First-principles data

1. unhydroxylated α-quartz SiO₂(0001) terminated by siloxane bridges, one impact of a neutral 25 eV Kr atom, incident along the normal, aimed at a point 0.1 Å from the highest Si atom, on a line that passes 1.57 Å from O at the top and 1.51 Å from O 0.1 Å below the top, slab at 0 K: r²SCAN molecular dynamics (remark: one trajectory, not a mean) end-of-run kinetic energy of the non-escaping atoms at t = 547 fs 2.56 eV, potential energy change at the end of the simulation (547 fs) 4.53 eV, final energy loss to the surrounding solid through damping after 547 fs 17.29 eV
2. restructured amorphous Si₃N₄ with fluorine and NH, one impact of a neutral 5 eV O atom, θ = 0°, impact point 0.1 Å from the uppermost Si atom, impact parameter 0.69 Å to an F at +0.6 Å and 0.10 Å to an Si at −0.8 Å relative to the top, Ts = 0 K: r²SCAN molecular dynamics (remark: the total energy wasn't well conserved; one trajectory, not a mean; a learned potential made the glass) end-of-run kinetic energy of the non-escaping atoms at t = 279 fs 2.83 eV, potential energy change at the end of the simulation (279 fs) 0.15 eV, final energy loss to the surrounding solid through damping after 279 fs 2.11 eV
3. Si(111), with one H on each top Si atom, after 5.2 exchanges per nm² of H for Cl, one impact of a neutral 25 eV Ar atom, incident along the normal, on a line that passes 1.16 Å from Cl 2.0 Å above the top and 1.16 Å from Si 0.1 Å below the top, slab at 0 K: r²SCAN molecular dynamics (remark: one trajectory, not a mean) end-of-run kinetic energy of the non-escaping atoms at t = 408 fs 5.13 eV, potential energy change at the end of the simulation (408 fs) 9.46 eV, final energy loss to the surrounding solid through damping after 408 fs 7.06 eV